Calculated properties

Formula & Space group & Method & Birefringence Δn at 589 nm for a photon energy below the direct gap & n at 589 nm (for ħω < direct E$_{g}$) \\
\hline
monoclinic gadolinium molybdate & C2/c, #15 & r2SCAN with independent particles and HSE06's gap, at 589 nm & 0.101 & 2.18 \\